Cl substituting for O in a sheet of NiO2 (1 in 24) was studied in HSE, where its net spin magnetisation per cell equals 1 Bohr magnetons.
An Ag substitutional on Sn in SrSnO₃ (Imma) (doped with 12.5% silver) was studied in r²SCAN, where its net spin magnetisation per cell equals 1 Bohr magnetons and its maximum local spin moment equals 0.329 Bohr magnetons.
The neutral N vacancy (site 6 of 7) in Al₈N₇P (Cm) (simulation box of 32 atoms) was studied in r²SCAN, where its net spin magnetisation per cell equals 1 Bohr magnetons and its maximum local spin moment equals 0.062 Bohr magnetons.
A vanadium substitutional on Ge in GeS₂ (I4̄2d) (1 of 16 replaced) was studied in r²SCAN, where its net spin magnetisation per cell equals 1 Bohr magnetons and its maximum local spin moment equals 0.932 Bohr magnetons.
Within GGA-PBEsol, Pb substituting for Al in AgZn2AlO4 (I-42m) (1 in 4) (remark: doubtful) is found to have a net spin magnetisation per cell of 0.087 Bohr magnetons and a maximum local spin moment of 0.011 Bohr magnetons.
Within r2SCAN+rVV10, Al substituting for Hg in Hg2NiTeO6 (R-3) (1 in 8) (remark: not the ground state; doubtful: the moment doesn't fit the electron count, so bands are partly filled on this k-mesh) is found to have a net spin magnetisation per cell of 7.844 Bohr magnetons and a maximum local spin moment of 1.679 Bohr magnetons.
Within r²SCAN, neutral antisite Ni on the Cr sublattice in Na₂NiCrF₇ (Imma) (simulation box of 44 atoms) (remark: not the ground state; doubtful: the moment doesn't fit the electron count, so bands are partly filled on this k-mesh) is found to have a net spin magnetisation per cell of 19.79 Bohr magnetons and a maximum local spin moment of 2.554 Bohr magnetons.
The neutral H vacancy in NaLiSiH₆ (P312) (simulation box of 72 atoms) was studied in r²SCAN, where its net spin magnetisation per cell equals 1 Bohr magnetons and its maximum local spin moment equals 0.048 Bohr magnetons.